First-principles data

When GaFe (Cmcm, No. 63) is calculated with WC (remark: not the ground state), the computed band gap is 0.0 eV.
We ran PET-OMat-S+D3(BJ) (machine-learned potential) on InRhTiMg (F4̄3m, No. 216) (using the MgTiRhAl cell parameters) (remark: without LO-TO splitting) and found that its top optical phonon is 357 cm⁻¹.